With LDA (VWN), we obtain for a two-dimensional (2D) nanosheet of hexagonal WS$_2$ (P6$_3$/mmc) (2-layer slab) (remark: doubtful: it includes the strain energy of another functional's geometry) a cleavage energy of 0.2 J/m2.